Compound	Symmetry	Case	Theory	Remark	ΔE_f [eV]
Pt7Ag	Fm-3m	neutral Ag-on-Pt antisite (next to 12 Pt), 32-atom cell, Pt-rich	hybrid DFT (HSE06)	doubtful: it includes the strain energy of another functional's geometry	0.46
ScPd2Ni	P4/mmm	neutral Sc vacancy defect, 32-atom cell, from the pure elements	DFT (PBEsol)	-	4.73